DFT results

According to r2SCAN-D4//PBE0-D3(BJ), the gas-phase reaction [Au(triaz)]2 → 2 Au(triaz) (triaz: 1,3-diisopropyltriazenido) (remark: not checked against measurements) has a ΔH_diss(298 K) of 432.1 kJ mol⁻¹.
At the ωB97M-V//ωB97X-D3(BJ) level, the gas-phase reaction HfI4 + Si(OCH3)(OSiH3)3 → Hf(CH3O)I3 + SiI(OSiH3)3 (second reactant: a molecular model of a methoxy group; surface modeled: silica) (remark: not checked against measurements; the saddle lies below the separated products; another of the model's groups binds in the highest saddle, which may lie too low) shows a 298 K activation enthalpy for the singlet channel measured from the separated-reactant asymptote of -7.1 kJ mol⁻¹.
At the HSE06 ΔSCF on HSE06+D3(BJ) geometries level, an O atom (bonded to 3 Al at 1.75 to 1.86 Å; 0.8 Å into the amorphous Al2O3 from the interface) in a stack of amorphous Al2O3 on SnO(001) (remark: atoms' shifts narrowly missed their lab check; one small model of the interface; includes this model's interface dipole) shows an O 1s core-electron binding energy shift (ΔCEBE), with the SnO interior average set to zero of 1.43 eV.
At the rev-vdW-DF2 level, solid Ti(C16H22N2Si)(NMe2)2 (C16H22N2Si has SMILES Cc1c(C)c(C)[c-]([Si](C)(C)[N-]c2ccccn2)c1C) (molecular solid, P21/c, 4 f.u. per primitive cell) shows a density of 1.263 g/cm3 and a length of the unique-axis lattice vector of 16.931 Å.
According to PBEsol with spin–orbit coupling + Landauer transport, the CSL Σ=3 asymmetric tilt boundary in fcc Ir, with (33-1) of one grain facing (1 1 13) of the other and a common [1-10] tilt axis (remark: the same calculation in r2SCAN missed its lab check) has an area-specific resistance of 0.433 fΩ m², a mean electron reflection probability for incidence from the (33-1) grain of 44.8 %, a mean electron reflection probability for incidence from the (1 1 13) grain of 45.7 % and a Landauer–Büttiker conductance per unit area of 1.047 ×10¹⁵ S/m².
At the ωB97M-V//ωB97X-D3(BJ) level, the gas-phase dissociation nOctSH⁻ (in loosely held pieces) → CH3CH2CH2CH2CH2CH2CH2 + CH2SH⁻ (parent molecule: 1-octanethiol) (remark: not checked against measurements; the ion is at best metastable) shows a ΔE_diss(0 K) of 2.47 eV.
At the r2SCAN+rVV10 level, the etch step Cl2(g) → 2 Cl (each on 3 Mo) (Cl2 breaking its Cl-Cl bond) on bare Mo(110) (1.12 nm² cell) shows a ZPE correction to the reaction energy (separated reactants → product) of 0.03 eV.
According to r2SCAN+rVV10, a surface O atom (bonded to H and Al, and to C of the adsorbate; 1.4 Å below the adsorbate-free surface's top heavy atom) beside intact adsorbed CH2 on amorphous Al2O3 bearing 7.2 OH groups per square nanometer (surface concentration Γ = 0.90 nm⁻²) (remark: one small patch, and a learned potential made the glass; the surface is metastable, as it has a lower form; at best metastable, as a reacted form is lower; a bond of the surface opens) has a length of the O–H bond of 0.96 Å, a length of the O–Al bond of 2.19 Å and an O–C bond length to the adsorbate of 1.50 Å.
According to ωB97M-V//ωB97X-D3(BJ), the gas-phase dissociative ionization e⁻ + AsH2Cl → AsH2⁺ + Cl + 2 e⁻ (remark: not checked against measurements) has a thermochemical onset at 0 K of 12.44 eV.
At the B2GP-PLYP-D3(BJ)//ωB97X-D3(BJ) level, the vapor-phase elimination of atomic O from CrO2Br to give CrOBr (remark: not checked against measurements; the double hybrid and the other functionals disagree; spin-contaminated) shows a dissociation energy at 0 K of 5.74 eV.
At the ωB97M-V/SMD//B3LYP-D4 level, the first intermediate in the aqueous cleavage of the Si-O bond of Si(OH)3-OAl(OH)3⁻ (a cluster model of a silicate of Al) by acid hydrolysis with H3O⁺ (3 further explicit waters, etchant at 1 mol/L, associative path; at this point: adduct) shows a Si(central)–O(leaving) Wiberg index of 0.51, an IAO-derived charge of the silicon center of 1.89 e and a q_IAO(leaving O) of -0.88 e.
At the r2SCAN+rVV10 level, the reaction [C5H7O2]* + Ta(NMe2)5 → NMe2* + [C5H7O2]Ta(NMe2)4* (Ta(NMe2)5 = pentakis(dimethylamido)tantalum) at a full inhibitor layer of acetylacetone (enol) (bound by Hacac → C5H7O2* + ½ H2; 2.7 per nm²), less one molecule per cell, on bare W(110) (1.48 nm² cell) (remark: not checked against measurements; from a constrained structure, not a true saddle) shows an apparent activation energy relative to the separated reactants of 2.22 eV and an activation energy Ea referenced to the adsorbed state of 3.33 eV.
According to PBEsol with spin-orbit coupling, a single-layer NbOI2 sheet with the NbOI2-type lattice (at +2% strain along the metal-oxygen chain axis with the other axis held, relaxed from a polar start) (remark: not checked against measurements) has a valence-band maximum (VBM) at Γ vs. vacuum above the slab of -5.203 eV and a CBM energy at the Γ point referenced to the top-surface vacuum level of -4.335 eV.
According to PBE0-D3(BJ)//ωB97X-D3(BJ), the gas-phase electron-impact dissociative ionization Si(O)HBr + e⁻ → Si(O)H⁺ (rearranged) + Br + 2e⁻ (remark: not checked against measurements) has a thermochemical onset at 0 K of 10.10 eV.
At the optB88-vdW//rev-vdW-DF2 level, the reaction Rh(Me-amd)(CO)2* → Rh(CO)2* + Me-amd* on Al/Rh-terminated RhAl(110) (Me-amd: N,N'-dimethylacetamidinate) (remark: the same calculation in rev-vdW-DF2 missed its lab check) shows an activation energy from the adsorbed reactant of 0.04 eV and a transition-state energy relative to the gas-phase reactant of -3.01 eV.
At the r2SCAN+rVV10 level, a C atom (in C7H20NSi, which has no bond to the surface; bonded to 3 H and C; one of 2 alike) of reacted SiMe3(NEt2) (turned into C7H20NSi (with H from the slab, with no bond to the surface)) on amorphous SiO2 bearing 4.1 OH groups per square nanometer (surface concentration Γ = 0.69 nm⁻²) (remark: one small patch, and a learned potential made the glass; the surface is metastable, as it has a lower form; other products may be lower) shows a length of the C–H bond of 1.09 Å, a C–C bond length of 1.52 Å and a height along the surface normal, measured from the adsorbate-free slab's topmost heavy atom of 2.4 Å.